Computed values

| Crystal | Space group | Case | Method | Remark | Result |
|---|---|---|---|---|---|
| ZrNbSe4 | - | Sb_Zr in a sheet, 1 in 6 | hybrid DFT (HSE06) | - | work function Φ 5.29 eV |
| SrCaMgPBi | Cmc21 | - | DFT (PBEsol) | - | ΔEf -0.93 eV/atom |
| SrZrSbAsO8 | Cm | - | DFT (PBEsol) | - | CBM effective mass 0.61 m_e |
| In3GaAl2As6 | Cm, monoclinic | - | hybrid DFT (HSE06) | - | calculated width of the largest electronic gap close to EF 1.150 eV; calculated HOMO-LUMO energy gap ΔEHL 1.150 eV |
| enargite-type Cu3PS4 | - | I_S (site 2 of 3), 6.25% I | r2SCAN+rVV10 | - | total magnetization of the cell 1 Bohr magnetons; highest spin magnetic moment among all atomic sites 0.203 Bohr magnetons |
| TaNbC2(11-20) surface | R3m, rhombohedral | 4.6 Å film | HSE12s+SOC | - | calculated Eg 0.00 eV |
| PdCd | - | thin (110)-oriented layer, about 11 Å thick, with Zn for the outermost Cd | DFT (PBEsol) | doubtful | DOS within ~0.2 eV of EF 0.403 states/eV per atom |
| ScNi | Pm-3m | (110) surface, 17.7 Å film | hybrid DFT (HSE06) | doubtful: it includes the strain energy of another functional's geometry | surface energy per unit area 1.38 J/m2 |
| Tl5F3Br2(010) surface | C2/m, monoclinic | 8.6 Å film | HSE03+SOC | - | ionization energy 5.83 eV |
| Cr2Mn3Al | P4/mmm | - | MACE-MPA-0 (machine-learned potential) | - | ΔEf -0.15 eV/atom |
| ZrNiGe(11-20) surface | P63mc, hexagonal | 8.1 Å film | TASK | - | DOS within ~0.2 eV of EF 0.383 states/eV per atom |
| TlIn5S6 | P21/m | Zn substituting for Tl, 1 in 4 | DFT (r2SCAN) | - | unit cell dimension a 8.957 Å; b 3.938 Å; c-axis lattice parameter 17.60 Å; average distance from the dopant site to its 13 nearest neighbors 3.702 Å; atomic volume change ΔΩ/Ω0 0.369 % |